Compound; System; Theory; Shortest Pb–N bond length to the ligand's amine N donors [Å]; Longest Pb–N bond to the ligand's amino group [Å]; Shortest bond length from Pb to the ligand's alcohol OH [Å]; Longest bond length from Pb to the ligand's alcohol OH [Å]; r(Pb–O_water) [Å]
aqueous [Pb(C2H7NO)2(H2O)]²⁺; "roughly square pyramidal, singlet, ligand bound by 2 alcohol OH and 2 amine N, protonated at coordinated alcohol O ×2; ligand, in any protonation state: ethanolamine"; B3LYP-D4/C-PCM with no outer waters; 2.476; 2.526; 2.591; 2.650; 2.787